We ran r²SCAN+rVV10 on the reaction AsH2* + H* → AsH* + H2(g) (elimination from an adsorbed fragment; the group's H leaves with the other site's H) at two bonded surface atoms (Ga-AsH2 and Sb-H) on otherwise clean (110)-oriented GaSb surface (1.58 nm² supercell) (remark: the path's product lies well above the lowest) and found that its zero-point energy correction to the reaction energy to the separated products is -0.10 eV.
When the etch step (*Ge)2(*GeH)GeH + Br(g) → (*Ge)2(*GeH)Ge• + HBr(g) (Br• taking H) on germanium (100) surface in the 2×1 reconstruction with one hydrogen atom at each end of every dimer (cell area 1.28 nm²) is calculated with r²SCAN+rVV10 (remark: the path is probably at a poor site; without the halogen atom's spin-orbit coupling), the ΔZPE of reaction (isolated reactants to isolated products) is -0.04 eV.
We ran r²SCAN+rVV10 on the etch step (*N)SiF3 + CHF3(g) → *N(CHF2) + SiF4(g) (CHF3 breaking the last Si-N back bond; once the site has reacted with 2 HF) on amorphous Si$_3$N$_4$ terminated with 4.3 F atoms and 4.3 NH groups per nm² (reaction site: Si, initial bonds to F: 1.57, 1.58 and 1.58 Å, to N: 1.67 Å, bond broken: 1.67 Å, cell area: 1.16 nm²) (remark: its edge-sharing tetrahedra may be unusually reactive; one patch of a glass that a learned potential made; one site of one small amorphous model; the surface is metastable, as it has a lower form) and found that its ΔZPE of reaction (isolated reactants to isolated products) is 0.00 eV.
We ran r²SCAN+rVV10 on the reaction O-H* + SiCl4 → O-SiCl3* + HCl (first ligand exchange) on hydroxylated monoclinic HfO$_2$ ($\bar{1}$11) with terminal OH, bridging OH and H$_2$O densities of 2.3, 2.3 and 2.3 nm⁻² respectively (cell area 1.31 nm²) (remark: other bonds change too) and found that its ΔZPE (separated reactants → separated products) is -0.12 eV.